Calculated properties

## amorphous In-Ga-Zn oxide (In:Ga:Zn = 1:4:1), O atom (bonded to 2 In and 1 Ga; 3.22 Å from the defect) at an O vacancy with one H 2.6 Å away (charge -1; as H on metal; the missing O was bonded to 1 In and 2 Ga; the metals nearest to the vacant site are Ga at 1.4 Å, In at 1.9 Å, Ga at 2.1 Å, Zn at 3.1 Å and Ga at 3.4 Å)
HSE06 on r2SCAN geometries results
remark: such values missed their lab check; a learned potential made the glass; metals trap two of the electrons, and in HSE06 such forms are almost never as stable as charge +1
quadrupole coupling C_Q of ¹⁷O: 5.26 MHz

## amorphous Ga-Zn mixed oxide with a molar Ga-to-Zn ratio of 5:1, O atom (of a hydroxyl; neighbours Ga at 1.90 Å (which has 4 O), Ga at 2.01 Å (5 O); H at 1.001 Å; 1.0 Å from the defect) at interstitial H (charge -1; as a hydroxyl; nearest metals Ga at 2.3 Å, Ga at 2.4 Å, Ga at 2.6 Å, Zn at 2.7 Å and Ga at 3.1 Å)
r²SCAN results
remark: such values missed their lab check; a learned potential made the glass; metals trap two of the electrons
quadrupole coupling C_Q of ¹⁷O: 5.95 MHz
field-gradient asymmetry η: 0.45